| Compound | Space group | System | Method | Remark | Result |
|---|---|---|---|---|---|
| GePt4Si | C2/m | In(Si), 1 of 4 replaced | SCAN | - | density of states within about 0.4 eV of the Fermi level 0.289 states/eV per atom |
| ScBiSb2Te6 | - | sheet | DFT (r2SCAN) | - | lattice constant a 4.274 Å; lattice constant b 7.497 Å; height between the outermost atoms 7.352 Å |
| MoSe2Te2W | Imm2 | P(Se) (next to 3 W), doped with 25% phosphorus | PBE+D3(BJ) | - | calculated gap between filled and empty levels 0.000 eV |
| Al5As2P2Sb(010) slab | Imm2 | 4.0 Å thick film | PET-OMat-S (machine-learned potential) | - | surface energy 0.57 J/m2 |
| MgO2Zn(11-20) slab | P3m1 | 4.9 Å thick film | PET-OMAD-S (machine-learned potential) | - | surface energy 1.29 J/m2 |
| CuCrO2 | C2/m | Pb substituting for Cr, 1 in 8 | DFT (PBEsol) | - | lattice constant a 5.228 Å; lattice constant b 3.020 Å; lattice constant c 5.961 Å; mean distance from the doped site to its 6 nearest neighbours 2.337 Å; change in volume per atom 7.193 % |
| GaIn5Se6 | - | freestanding sheet | PET-OMAD-S (machine-learned potential) | - | energy of mixing from GaSe and InSe as such sheets 3.567 meV/atom |
| TiPtSi2 | Pm | neutral Si-on-Pt antisite (next to 6 Si and 4 Ti), 32-atom cell, from the pure elements | DFT (PBEsol) | - | defect formation energy 1.90 eV |
| AsInPt2 | Pmn21 | - | revPBE | - | density of states within about 0.2 eV of the Fermi level 0.291 states/eV per atom |
| Al2NP(11-20) slab | R3m | 6.9 Å thick film | PBE+D3(BJ) | - | ionization energy 5.25 eV |
| W2PtAl5 | P4/mmm | Ga substituting for Al (next to 8 Al and 4 W), 1 in 20 | optB88-vdW | doubtful: the average over energy may be far from the value at the Fermi level itself, and can even change the other way | density of states within about 0.4 eV of the Fermi level 0.501 states/eV per atom |
| Ta2O5 | - | (010) film, about 13 Å thick, with Se for the outermost O | DFT (PBE) | - | work function 4.37 eV |
| Ba2AlAs | - | (010) film, about 8 Å thick (on the ordered crystal's own axes) | revPBE+D3(BJ) | - | work function 2.83 eV |
| AgCuO24P6TeTi3 | R3 | - | DFT (r2SCAN) | - | energy of formation -2.33 eV/atom |
| B3PAsSb | P3m1 | (11-20) surface, 6.8 Å film | revPBE+D3(BJ) | - | electron affinity 4.64 eV |
| LiAuSn2 | P-3m1 | (10-10) surface, 11.3 Å film | rev-vdW-DF2 | - | calculated band gap 0.00 eV |
| AuLaSb2(100) slab | P4/nmm | 6.6 Å thick film | DFT-LDA | doubtful | density of states within about 0.2 eV of the Fermi level 0.520 states/eV per atom |
| bcc Hg(001) slab | - | 9.4 Å thick film | r²SCAN+D3(BJ) | doubtful: it includes the strain energy of another functional's geometry | surface energy 0.46 J/m2 |
| Cd2MgO6Zn3(100) slab | C2 | 10.1 Å thick film | DFT (PBE) | - | mean distance to the nearest neighbour 1.986 Å; distance between the film's outermost nuclei 8.460 Å; shortest distance between two atoms 1.875 Å |
| GeHfO4(001) slab | I41/a | 7.8 Å thick film | DFT (PBEsol) | - | electron affinity 3.90 eV |
| 4H-Ge(0001) slab | - | 20.0 Å thick hydrogen-passivated film | DFT (r2SCAN) | - | calculated smallest direct gap 0.417 eV |
| HfO8Ti3 | Cm | V(O)^{×} (site 1 of 8), 36-site supercell | HSE03 | doubtful | net spin moment of the cell 2 μB |
| N5NbTi2Zr2(010) slab | Immm | 6.6 Å thick film | DFT (PBEsol) | - | mean distance to the nearest neighbour 2.113 Å; distance between the film's outermost nuclei 4.586 Å; shortest distance between two atoms 1.970 Å |
| GeRu2Si(001) slab | P21 | 9.5 Å thick film | vdW-DF-cx | doubtful: it includes the strain energy of another functional's geometry | surface energy 2.56 J/m2 |